DFT results

a Si vacancy near the relaxed Si0.5Ge0.5(001)/SiO2 interface (1.8 Å into the Si0.5Ge0.5 from interface 2, at a site bonded to 1 Ge + 1 O + 2 Si) was studied in TASK (remark: one site in one model; shallow levels aren't counted), where its equilibrium trap charge state with the Fermi level at E_v of Si0.5Ge0.5 equals 0.00 e and its charge state with the lowest formation energy for E_F at the CBM of Si0.5Ge0.5 equals -2 e.